Computed values

crystal; case; theory; remark; result
Ge(111):Cl (1 Cl per top Ge); etch step F(g) → F (on the site's own Ge), with none of the surface's bonds parted (the first reaction of F• near the Ge-Ge back bond of (*Ge)3GeCl), simulation box with 1.25 nm² in-plane area; RPBE//r2SCAN+rVV10; "r2SCAN+rVV10 missed its lab check on barriers; a barrierless path may exist; a state is metallic, and so sensitive to the k-mesh; another bond may react more easily; semilocal DFT tends to lower or remove radicals' barriers; the etchant has already bound at the start; the saddle may be that of another motion"; "forward barrier from the starting geometry of the path 0.09 eV; TS energy relative to isolated reactants -2.21 eV"
α-cristobalite SiO2(101) with 4.9 single silanols per nm²; "reaction O-SbCl2* + H → O-SbCl* + HCl (ligand's removal by a hydrogen atom; following O-H* + SbCl3 → O-SbCl2* + HCl; the grafted Sb is bonded to one O of the surface), 1.63 nm² cell"; rev-vdW-DF2//r2SCAN+rVV10; not checked against measurements; "barrier height referenced to the adsorbed state -0.03 eV; ETS relative to separated reactants -0.13 eV; reverse barrier from the adsorbed products 1.00 eV; overall activation energy, largest rise from any state to a later one, with desorption included 0.38 eV"